- α-cristobalite SiO2(101) at a hydroxyl coverage of 4.9 nm⁻² (one OH per silanol Si), reaction O-Ge(OEt)3* + H2O → O-Ge(OH)(OEt)2* + EtOH (co-reactant's ligand exchange; following O-H* + Ge(OEt)4 → O-Ge(OEt)3* + EtOH; the grafted Ge is bonded to one O of the surface), in-plane supercell area of 1.63 nm²: transition-state theory on RPBE//r²SCAN+rVV10 (remark: r2SCAN+rVV10 missed its lab check on barriers; a higher saddle may lie on the way) log10 of the rate constant of crossing the barrier in s⁻¹ (from the adsorbed state, 300 °C) 2.6, log10 of the rate constant of crossing the barrier in s⁻¹ (from the adsorbed state, 400 °C) 3.9
- H-covered Ge(110) surface, apart from the reacting sites, reaction CH3* + H* → CH4(g) (recombinative desorption) at two top atoms that face each other across a trough (Ge-CH3 and Ge-H), A = 1.36 nm² per surface cell: transition-state theory on HSE06-D3(BJ)//r²SCAN+rVV10 with a ωB97M-V cluster correction (remark: r2SCAN+rVV10 missed its lab check on barriers; a state with two lone dangling bonds may have a lower, spin-polarized form) log10 of the rate constant of crossing the barrier in s⁻¹ (from the start of the path, 300 °C) -11.2, log10 of the rate constant of crossing the barrier in s⁻¹ (from the start of the path, 400 °C) -7.5, log10 of the rate constant of crossing the barrier in s⁻¹ (from the start of the path, 500 °C) -4.8
- β-Si3N4(0001) with 6.0 NH2 and 6.0 NH per nm², reaction N-H* + Mg(EtCp)2 → N-Mg(EtCp)* + EtCpH (first ligand exchange), 1.50 nm² cell: transition-state theory on r²SCAN+rVV10 (remark: this method missed its lab check on barriers) log10 of the rate constant of crossing the barrier in s⁻¹ (from the adsorbed state, 100 °C) -2.8, log10 of the rate constant of crossing the barrier in s⁻¹ (from the adsorbed state, 200 °C) 0.4, log10 of the rate constant of crossing the barrier in s⁻¹ (from the adsorbed state, 300 °C) 2.5, log10 of the rate constant of crossing the barrier in s⁻¹ (from the adsorbed state, 400 °C) 4.0